Simulation summary

According to r2SCAN+rVV10, a freestanding HfO2 membrane with (101) faces and 5 cation layers, derived from the tetragonal P42/nmc polymorph (hkl for a 3.6 × 3.6 × 5.2 Å cell, 1 O_ads (peroxo) per 45 Å² cell per side) (remark: not checked against measurements) has a mean bond length in cation layer 1 (counted from the surface, mean of both faces) of 2.134 Å, a mean bond length in cation layer 2 (counted from the surface, mean of both faces) of 2.152 Å and a mean bond length in cation layer 3 (counted from the surface, mean of both faces) of 2.153 Å.

According to r2SCAN-D4//ωB97X-D3(BJ), gaseous Al2Me6 (name: trimethylaluminium dimer) (remark: not checked against measurements) has an adiabatic electron affinity (the anion is rearranged) of 0.51 eV and an anion vertical detachment energy (the anion is rearranged) of 2.61 eV.

At the transition-state theory on ωB97M-V//r2SCAN+rVV10 level, the reaction O-[C3H9Si]* + HfCl4 → O-HfCl3* + [C3H9Si]Cl at a full inhibitor layer of (dimethylamino)trimethylsilane (bound by SiMe3(NMe2) + H* → SiC3H9* + C2H7N; 3.0 per nm²) on monoclinic ZrO2(-111), hydroxylated (4.5 bridging OH per nm²) (10 Pa gas pressure, 1.33 nm² cell) (remark: not checked against measurements; from a constrained structure, not a true saddle; the top may be a constrained point on the way into the layer; with estimated vibrations) shows a log10 of the net rate per site in s⁻¹, ignoring competing reactions (150 °C) of -5.7, a log10 of the net rate per site in s⁻¹, ignoring competing reactions (250 °C) of -4.6 and a log10 of the net rate per site in s⁻¹, ignoring competing reactions (350 °C) of -3.8.

At the HSE06 on r2SCAN geometries level, a Ga atom (bonded to 4 O; 2.80 Å from the defect) at an O vacancy holding one H (charge +1; as H on metal; the missing O was bonded to 1 In, 1 Ga and 1 Zn; nearest metals Ga at 1.7 Å, Zn at 2.0 Å, In at 2.3 Å, Ga at 2.8 Å and Ga at 3.3 Å) in amorphous InGaZnO4 with a low mass density of 5.53 g cm⁻³ (remark: such values missed their lab check; a learned potential made the glass; includes a lasting rearrangement of the glass) shows a quadrupole coupling C_Q of ⁷¹Ga of 16.9 MHz.